DFT results

baddeleyite (zirconium(IV) oxide), La substitutional on Zr next to a C substitutional on O, charge -1, at a 4-fold site of O, C1 symmetry, local vibrational mode: the only one, an asymmetric Zr-C-Zr stretch / RPBE at r²SCAN's lattice (remark: its lab check passed, but had no case like this) / ν_harm 852 cm⁻¹
wurtzite zinc monoxide, O vacancy defect next to a Na substitutional on Zn, charge -1, Cs symmetry, atom: the defect's Na, with 3 O as neighbours / RPBE at r²SCAN's lattice / largest wavenumber from the one-atom partial Hessian (rest of the lattice frozen) 301 cm⁻¹
otherwise pristine GaP(110) surface, reaction H* + H* → H2(g) (recombinative desorption) at two top atoms that face each other across a trough (Ga-H and P-H), computational cell spanning 1.25 nm^2 / r²SCAN+rVV10 (remark: not checked against measurements) / reaction energy to the separated products 0.11 eV
monoclinic hafnium(IV) oxide, Zr substitutional on Hf next to a Si substitutional on Hf, charge +1, spin 1/2, about C1 symmetry, nucleus: O with 3 Hf at 2.07 to 2.18 Å and 1 O at 2.18 Å, with the most spin / DD-PBE0 on HSE06 geometries / isotropic part of the ¹⁷O hyperfine tensor -69.9 MHz / electron–nuclear dipolar coupling constant T for ¹⁷O (A∥ = A_iso + 2T) -80.6 MHz / oxygen-17 quadrupole coupling constant (QCC) -7.25 MHz / net spin within the atom's Voronoi cell 0.494 electrons
reaction NiCp(NO)* → Ni(NO)* + (Cp)* on Ni/Si-terminated NiSi(010) (axes b < a < c) / rev-vdW-DF2 (remark: this method puts whole depositions too far uphill) / energy change of the surface reaction, each species adsorbed on its own -0.49 eV
GaN (P63mc), cleavage through a sheet of Y on Ga sites in the (10-10) plane, wurtzite structure, 1.51 Y per nm² or 1 per 4 primitive cells of the plane, neutral cell, cut between atomic planes 1.84 Å apart, with Ga and N outermost on both sides / r²SCAN+rVV10 on r²SCAN geometries (remark: not checked against measurements) / change in relaxed work of separation per Y atom (bulk-to-surface segregation energy, negative if embrittling) -1.48 eV / relative shift of the relaxed separation work from the pure-crystal value -8.7 % / relaxed work of separation W_sep (both surfaces combined) 3.77 J/m2
Ru (Fm-3m), in tension along [211], other stresses relaxed / r2SCAN (remark: past the first instability in r2SCAN) / σ_true (tension, ε = 20%) 47.6 GPa / σ_true (tension, ε = 21.2%) 46.8 GPa / σ_true (tension, ε = 22.5%) 44.5 GPa
H-terminated Si(100)-(2×1) (one H per dimer atom), etch step (*Si)2(*SiH)SiH + F2(g) → (*Si)2SiHF + *SiHF (F2 breaking the Si-Si dimer bond; biaxially strained by -2%), lateral cell size: 1.14 nm² / RPBE//r²SCAN+rVV10 (remark: not checked against measurements; the molecule's second half may instead land elsewhere or escape) / product energy minus the sum of the isolated reactant energies -6.87 eV
amorphous Na2Si2O5, one triplet O2 molecule, at one cell's bottleneck, in a ring of 1 Na, 5 Si and 6 O atoms, centred 1.99 Å from the nearest atom of the undisturbed glass, closest contact O to Na 2.40 Å / r²SCAN on r²SCAN+rVV10 geometries (remark: not checked against measurements; a learned potential made the glass; bonds of the glass change; the search can miss sites where the gas takes an electron or reacts) / permeation energy barrier ΔE_perm (top of the easiest pathway through the glass, with the free gas as zero) 1.47 eV / energy barrier for diffusion along the easiest path through the glass (highest point minus lowest-energy site) 1.36 eV
β-gallium sesquioxide, Re substitutional on Ga, charge +2, spin 1, on the Ga site with 6 O at a mean 2.00 Å, about C1 symmetry, nucleus: O with 2 Ga at 1.87 to 2.01 Å and 1 Re at 1.98 Å, 1.98 Å from the atom with the most spin / HSE06 / isotropic part of the ¹⁷O hyperfine tensor -4.79 MHz / electron–nuclear dipolar coupling constant T for ¹⁷O (A∥ = A_iso + 2T) -6.27 MHz / oxygen-17 quadrupole coupling constant (QCC) 5.07 MHz / electric field gradient asymmetry parameter 0.44 / net spin within the atom's Voronoi cell 0.131 electrons / s-projected spin magnetization within the atom's PAW sphere 0.002 electrons
interstitial-type C defect near the boundary of non-crystalline Al2O3 on non-crystalline InGaZn4O7, 5.7 Å into the amorphous InGaZn4O7 from interface 2, bonded to 3 O at charge +4, bonded to 1 In + 2 O at charge +2 / HISS (remark: one site in one model; one charge is only metastable; includes a wider rearrangement of the stack; not converged with the cell's size; an unsure charge correction; its depth differs with its charge; the same calculation in HSE06 missed its lab check) / E(+4/+3) − E_V, with E_V of amorphous InGaZn4O7 4.94 eV
amorphous InGaZnO_x (In/Ga/Zn molar ratio 2/3/1), O atom (neighbours Ga at 1.81 Å (which has 4 O), Zn at 1.90 Å (4 O), Zn at 2.00 Å (3 O); 3.02 Å from the defect) at an O vacancy (charge 0; the missing O was bonded to 2 In, 1 Ga and 1 Zn; nearest metals Zn at 1.4 Å, In at 1.8 Å, In at 2.3 Å, Ga at 2.7 Å and Ga at 3.8 Å) / r²SCAN with a full core hole (remark: such values missed their lab check; a learned potential made the glass) / chemical shift of the O K absorption edge onset vs. the same atom with the defect absent -0.48 eV / O K-edge absorption centroid shift relative to the same atom without the defect 0.05 eV
Si3N4 on the polar planes of Al0.25Ga0.75N, Si atom (bonded to 3 N at 1.70 to 1.77 Å and 1 Se at 2.30 Å; bonded to the added Se; 2.1 Å into the amorphous Si3N4 from the interface at the metal face (0001) of Al0.25Ga0.75N) at an N dangling bond (backed by two Si and one Al) with Se in place of the N (charge +2; 1.4 Å into the amorphous Si3N4 from the interface at the metal face (0001) of Al0.25Ga0.75N) in a stack / PBEsol ΔSCF on HSE06 geometries (remark: atoms' shifts narrowly missed their lab check; one small model of the interface; includes a wider rearrangement of the stack; its carriers may lie in a trap of the stack's own; a bond of the stack has broken; the frozen core made Si's shifts 12% too large in test molecules) / ΔE_B(Si 2p) relative to the same atom in the defect-free system 0.31 eV / initial-state Si 2p binding energy shift relative to the same atom in the defect-free structure 0.54 eV / final-state contribution to the Si 2p core-level shift relative to the same atom without the defect -0.23 eV
bixbyite diindium trioxide (Ia-3), Br substitutional on O, total magnetic moment 1 μB for q = +2 and 0 μB for q = +1 / r2SCAN (remark: one charge would lose its carrier to a band) / ΔQ (+2/+1) 3.69 amu^½ Å / ΔR_max between charge states +2 and +1 0.24 Å
amorphous Al2O3 bearing F, in a rearranged configuration, one impact of a neutral 50 eV Ar atom, normal incidence, impact line 0.41 Å from an Al atom 1.6 Å below the top and 1.94 Å from an O atom 0.8 Å below the top, slab at 0 K, at peak force on the projectile / PBEsol on r²SCAN geometries (remark: not checked against measurements; one trajectory, not a mean; a learned potential made the glass) / system potential energy measured from that of the unperturbed target and the free projectile 24.58 eV
SiO2 (amorphous, surface OH: 4.1 nm⁻²), band of the Si-O stretch of OH bonded to Si (mixed with the Si-O stretch of O bonded to Ru and Si; the higher in wavenumber of 2 such; one mode per cell) at the reacting site after the step O-H* + O-Ru(EtCp)* → (O)2Ru* + EtCpH (earlier: Ru(EtCp)(dmpd) binds at O-H and loses dmpd as Hdmpd; dmpd = 2,4-dimethylpentadienyl), slab model with a cell area of 1.5 nm² / r²SCAN+rVV10 (remark: not checked against measurements; one small patch, and a learned potential made the glass; the product may have lower forms) / IR intensity per cell with the field normal to the surface 0.1 km/mol